Computed values

When a neutral oxygen vacancy (VO) in anti-Ruddlesden–Popper Ba4As2O (in the oxygen-rich limit) is calculated with r2SCAN+rVV10, the formation energy of the unrelaxed defect is 6.28 eV. We ran r2SCAN on a neutral nitrogen vacancy (VN) in Mn2Ti4N (Fd-3m, cubic) (in the nitrogen-rich limit) and found that its formation energy of the unrelaxed defect is 4.36 eV and its change in total magnetic moment is -1.5 μ_B.